First-principles data

gas-phase reaction La(NEt2)3 + H2O → La(NEt2)2(OH) + HNEt2; ωB97M-V//PBE0-D3(BJ) (remark: not checked against measurements); reaction enthalpy at 298 K: -72.4 kJ/mol; Gibbs energy of reaction at 298 K and 1 bar: -87 kJ/mol; Gibbs energy of reaction at 500 K and 1 bar: -99 kJ/mol; Gibbs energy of reaction at 700 K and 1 bar: -112 kJ/mol
the gas-phase reaction MoO2Br2 + NH3 → MoO2Br(NH2) + HBr; ωB97M-V//PBE0-D3(BJ) (remark: not checked against measurements); reaction enthalpy at 298 K: 43.3 kJ/mol; Gibbs energy of reaction at 298 K and 1 bar: 43 kJ/mol; Gibbs energy of reaction at 500 K and 1 bar: 41 kJ/mol; Gibbs energy of reaction at 700 K and 1 bar: 39 kJ/mol
the gas-phase reaction Al(CH3CH(CH3)O)(CH3)2 → Al(CH3)3 + CH3CHO; r2SCAN-D4//PBE0-D3(BJ) (remark: not checked against measurements); reaction enthalpy at 298 K: 179.0 kJ/mol
the gas-phase reaction CoCp(chd) + H2 → CoH(chd) + CpH, chd: 1,3-cyclohexadiene; r2SCAN-D4//PBE0-D3(BJ) (remark: not checked against measurements); reaction enthalpy at 298 K: 237.8 kJ/mol
gas-phase reaction SiCl3OCH(CH3)2 → SiCl3OCHCH3 + CH3; CCSD(T)//PBE0-D3(BJ) (remark: not checked against measurements); reaction enthalpy at 298 K: 373.3 kJ/mol
homogeneous gas reaction in which W(CO)5 oxidatively adds CH3OH to afford WH(CH3O)(CO)5; ωB97M-V//ωB97X-D3(BJ) (remark: this method missed its lab check on transition metals' reaction enthalpies); reaction enthalpy at 298 K: -17.0 kJ/mol; Gibbs energy of reaction at 100 °C and 1 bar: 39.8 kJ/mol; Gibbs energy of reaction at 200 °C and 1 bar: 55.2 kJ/mol; Gibbs energy of reaction at 300 °C and 1 bar: 70.4 kJ/mol; Gibbs energy of reaction at 400 °C and 1 bar: 85.3 kJ/mol
gas-phase reaction BaEt2 → BaHEt + C2H4; ωB97M(2)//PBE0-D3(BJ) (remark: not checked against measurements); reaction enthalpy at 298 K: 98.1 kJ/mol
the gas-phase reaction AlH2(acac) → AlH2 + acac, acac: acetylacetonate; ωB97M(2)//PBE0-D3(BJ) (remark: not checked against measurements); reaction enthalpy at 298 K: 574.8 kJ/mol
gas-phase reaction Al(CH3CH(CH2)CH3)2(CH3O) → Al(CH3CH(CH2)CH3)(CH3O)(CH3) + CH3CHCH2; r2SCAN-D4//PBE0-D3(BJ) (remark: the same calculation in ωB97M-V missed its lab check); reaction enthalpy at 298 K: 76.5 kJ/mol
gas-phase reaction Zn(iPr)2 + H2O → Zn(iPr)(OH) + C3H8; ωB97M-V//PBE0-D3(BJ) (remark: not checked against measurements); reaction enthalpy at 298 K: -84.5 kJ/mol; Gibbs energy of reaction at 298 K and 1 bar: -91 kJ/mol; Gibbs energy of reaction at 500 K and 1 bar: -97 kJ/mol; Gibbs energy of reaction at 700 K and 1 bar: -102 kJ/mol
gas-phase reaction Hf(CH3O)(MeCp)2(CH3) → Hf(cyclo[C(CH2)CHCHCHCH])(MeCp)(CH3) + CH3OH; RPBE//PBE0-D3(BJ) (remark: not checked against measurements); reaction enthalpy at 298 K: 187.8 kJ/mol
gas-phase reaction WH2Cp2 → WHCp2 + H; ωB97M-V//PBE0-D3(BJ) (remark: not checked against measurements); reaction enthalpy at 298 K: 304.9 kJ/mol
the gas-phase reaction AlH(CH3)Cl → Al(CH3) + HCl; CCSD(T)//PBE0-D3(BJ) (remark: the same calculation in ωB97M-V missed its lab check); reaction enthalpy at 298 K: 268.4 kJ/mol
protonolysis channel of the gas-phase WCl5 + (CH3)2NNH2 reaction leading to W(CH3N(CH3)NH)Cl4 + HCl; PBE0-D3(BJ)//ωB97X-D3(BJ) (remark: the same calculation in ωB97M-V missed its lab check on transition metals' reaction enthalpies; strong spin-orbit coupling is left out); reaction enthalpy at 298 K: -58.2 kJ/mol
gas-phase reaction MoO2I → MoO2 + I; optB88-vdW//PBE0-D3(BJ) (remark: not checked against measurements); reaction enthalpy at 298 K: 314.5 kJ/mol
the gas-phase ligand exchange Ir(MeCp)(chd) + AlCl3 → Ir(chd)Cl + Al(MeCp)Cl2, chd: 1,3-cyclohexadiene; PW6B95-D3(BJ)//ωB97X-D3(BJ) (remark: not checked against measurements); reaction enthalpy at 298 K: 139.4 kJ/mol